First-principles data

| Formula | Case | Method | Remark | Result |
|---|---|---|---|---|
| pristine W(110) | reaction Hf(NMe2)4 → C8H23HfN4* + H* (by C-H scission; Hf(NMe2)4 = tetrakis(dimethylamido)hafnium) at a full inhibitor layer of (dimethylamino)dimethyl(3,3,3-trifluoropropyl)silane (bound by SiMe2(C2H4CF3)(NMe2) → SiC6H13NF3* + CH3*; 1.3 per nm²), less one molecule per cell,, 1.48 nm² cell | r2SCAN+rVV10 | - | QTAIM charge of the reacting W atom at the transition state 0.21 e; QTAIM charge of the reacting C atom at the transition state 0.17 e; QTAIM charge of the reacting H atom at the transition state -0.15 e |
| O-terminated TiN(111) with 1 ML O on the sites of the next N layer and H on 1/3 of the O atoms | reaction O-H* + HfCl4 → O-HfCl3* + HCl at a full inhibitor layer of 3-hexyne (bound by hexyne + H* → C6H11*; 3.1 per nm²), 1.62 nm² cell | r2SCAN+rVV10 | not checked against measurements; from a constrained structure, not a true saddle; the true top may be higher | apparent activation energy relative to the separated reactants 1.08 eV; activation barrier relative to the adsorbed state 1.52 eV; ΔETS = ETS(with inhibitor) − ETS(without inhibitor), best site on each surface 2.17 eV |
| Ru(0001) with O adatoms occupying 25% of the hcp hollow sites in a (2×2) array | reaction Hf(OtBu)4 → Hf(OtBu)3* + OtBu* (Hf(OtBu)4 = tetrakis(tert-butoxo)hafnium), 1.76 nm² cell, gas at 10 Pa | transition-state theory on rev-vdW-DF2//r2SCAN+rVV10 | this method missed its lab check on sticking probabilities; includes a rearrangement of the surface; the saddle covers only part of the step; the saddle may be that of another motion | Arrhenius activation energy for reaction from the adsorbed state (250 °C) 0.30 eV; log k (base 10, k in s⁻¹) for the surface reaction from the adsorbed state at 250 °C 10.8; log10(r_fwd / s⁻¹) per site at 250 °C, reverse reaction neglected 4.0 |
| dried amorphous SiO2, with strained, exposed Si and 1.4 free OH per nm² | bis(ethylcyclopentadienyl)ruthenium adsorbed on a full inhibitor layer of aniline (bound by aniline → C6H6N* + H*; 1.4 per nm²), less one molecule per cell,, 1.45 nm² cell | r2SCAN+rVV10 | crowded by its periodic images; one patch of a glass that a learned potential made; the slab has a lower form | d(C_ads–H_surf), shortest 2.11 angstrom; z(Ru, precursor) − z(top heavy atom, undisturbed layer) 0.8 angstrom; total Bader charge of the adsorbed molecule 0.04 e |